First-principles data

[HSE06 on r2SCAN geometries] Si (Fd-3m), F on an interstitial site at the Shockley partial with a 90° angle between Burgers vector and dislocation line, Burgers vector 1/6⟨112⟩, line along ⟨110⟩, glide plane (111), core structure: glide set, with the double-period reconstruction, one defect per 15.4 Å of line (remark: the same calculation in r2SCAN missed its lab check): defect–dislocation binding energy at E_F = E_V + 0.09 eV, positive for attraction = 0.85 eV, defect–dislocation binding energy at E_F = E_V + 0.97 eV, positive for attraction = 1.06 eV
[dielectric-dependent r2SCAN hybrid on r2SCAN geometries] GaAs (F-43m), As-site S in the core of the 90° As-core Shockley partial, Burgers vector 1/6⟨112⟩, line along ⟨110⟩, glide plane (111), core structure: glide set, with the double-period reconstruction, one defect per 16.0 Å of line (remark: the same calculation in r2SCAN missed its lab check in Si; includes the potential of a charged line, which depends on the cell): defect–dislocation binding energy at midgap E_F, q = -1 at the core and q = +1 in the bulk, positive for attraction = 0.82 eV
[DFT-r2SCAN] SiC (P63mc), Si vacancy at the Si-core 90° Shockley partial in the basal plane, 4H polytype, Burgers vector 1/3⟨1-100⟩, line along ⟨11-20⟩, glide plane (0001), core structure: glide set, with the double-period reconstruction, one defect per 12.3 Å of line (remark: this method missed its lab check in Si; a neighbour fills the vacancy at the core or in the bulk): defect–dislocation binding energy at E_F = E_V + 0.48 eV, positive for attraction = 3.32 eV, defect–dislocation binding energy at E_F = E_V + 2.4 eV, positive for attraction = 3.42 eV